First-principles data

## Cu2TiF8 (C2/m, monoclinic)
r2SCAN+U results
net spin moment: 0.00 μB/atom

## SnP4O11 (Cmce, orthorhombic)
r2SCAN + spin-orbit coupling results
energy separation of the spin-split valence bands: 0.00 meV
valence-band linear Rashba/Dresselhaus spin-splitting coefficient: 0.00 eV Å
conduction-band spin splitting Δ_c: 0.00 meV
k-linear conduction-band spin-splitting coefficient: 0.00 eV Å